the RPA on formation and cohesion (on r²SCAN's orbitals) gives C54 titanium disilicide a RPA cohesive energy of 4.97 eV atom⁻¹.

the RPA on formation and cohesion (on r²SCAN's orbitals) predicts that NaCl-type scandium monoarsenide has a RPA cohesive energy of 4.85 eV atom⁻¹. In experiments on it, the cohesive energy is 945 kJ/mol, or 4.9 eV per atom (heats of formation).